DFT results

Pt on the Pd site (PtPd) in BaPd2Al9 in P6/mmm (on 1 of 4 sublattice sites) was studied in BLYP (remark: doubtful: it includes the strain energy of another functional's geometry), where its ΔE_sub equals -0.81 eV.
Vanadium on the Ta site (site 1 of 3) in 4H(a)-tantalum diselenide (on 1 of 12 sublattice sites) was studied in HSE06+D3(BJ), where its highest spin moment of any atom equals 1.952 Bohr magnetons.
Within r²SCAN+rVV10, BaMnAlIn2 in P4/mmm is found to have an average volume per atom of 24.5 Å3/atom.
Within r²SCAN+D3(BJ), the (10-10) surface of Au2Cu in P-62m (6.5 Å film) is found to have a surface energy γ of 1.53 J/m^2.
A neutral Sc monovacancy (VSc) (site 3 of 3) in Sc5BiSe4 in Immm (cell size N_atoms = 30) was studied in r²SCAN+SOC, where its D(E) averaged from about 0.4 eV below to about 0.4 eV above E_F equals 0.536 states/eV per atom.
Neutral antisite Te on the Se sublattice (TeSe) in Bi3Te2Se in P-3m1 (36-atom supercell, elemental reference states) was studied in rVV10, where its ΔE_f equals 0.43 eV.
Within PBEsol, a neutral Hf monovacancy (VHf) (site 1 of 3) in MgHf3Pd4 in P4/mmm (cell size N_atoms = 32) is found to have a D(E) averaged from about 0.4 eV below to about 0.4 eV above E_F of 0.693 states/eV per atom.
a Sc3Rh2Al(110) slab in P4/mmm (4.6 Å thick film) was studied in HSE06 (remark: doubtful), where its D(E) averaged from about 0.2 eV below to about 0.2 eV above E_F equals 0.516 states/eV per atom.
An isolated sheet of vanadium(III) chloride in P-31m (1 monolayer) was studied in HSE06+D3, where its magnetic moment equals 0.50 μB/atom.
a LaIrNi2(11-20) slab in R3m (4.2 Å thick film) was studied in HISS+SOC (remark: doubtful: it includes the strain energy of another functional's geometry), where its surface energy γ equals 1.71 J/m^2.
Within HSE06, a LaPdAgSn2(100) slab in P4/nmm (6.8 Å thick film) is found to have an E_vac − E_F of 3.86 eV.
Within r²SCAN+D3(BJ), In on the Sn site (InSn) (site 3 of 3) in NbSn3S7Se in P3m1 (on 1 of 9 sublattice sites) is found to have a ΔE_sub of 0.56 eV.